Simulation summary

1. ordered Mo₀.₅W₀.₅N in P-6m2, (11-20)-oriented surface, 8.5 Å thick: rev-vdW-DF2 (remark: doubtful: it includes the strain energy of another functional's geometry) γ_surf 2.27 J m-2
2. ordered Sb₂S₁.₅Te₁.₅ in Cm: HSE06@PBE calculated band gap 0.54 eV
3. C₂SiTi in P-4m2: GW (G₀W₀@PBE) calculated band gap 1.18 eV
4. Ag₃BrCl₅Li₃ in P3m1, neutral V_Li (site 1 of 3), 36-site supercell: DFT-PBEsol average outward movement of the atoms coordinating the defect site 0.137 angstrom, maximum host-atom displacement 0.183 angstrom